Computed values

NaCaBr3 [R-3], (10-14) surface; r2SCAN; specific surface energy 0.21 J/m2
Gd2IrHg [P4/mmm], (212) surface plane; r²SCAN+rVV10; specific surface energy 1.19 J/m2
GaPO4 [C222_1], (110) surface plane; r2SCAN; specific surface energy 1.00 J/m2
ThRhSb [F-43m], (210) surface; r2SCAN (remark: may be polar); specific surface energy 1.26 J/m2
MnCuGa [P6_3/mmc], (10-12) surface plane; r2SCAN; specific surface energy 1.32 J/m2
InVO4 [Cmcm], (112) surface; r2SCAN; specific surface energy 0.81 J/m2
Cu7Ge [Fm-3m], (110) surface plane; r2SCAN; specific surface energy 1.56 J/m2
TiCu2P [I41/amd], (118) surface; r2SCAN; specific surface energy 1.46 J/m2